{"compound": "gas-phase reaction BCl(CH3)2 + HCl → BCl2CH3 + CH4", "method": "ωB97X-D3(BJ)", "r(B–C) of the reacting bond in the first reactant [Å]": 1.56, "B–C Mayer bond order in the first reactant (reacting bond)": 1.20, "B Hirshfeld charge (first reactant) [e]": 0.20, "H–Cl interatomic distance for the bond undergoing reaction in the second reactant [Å]": 1.28, "H-Cl Mayer BO (reacting bond, reactant 2)": 0.99}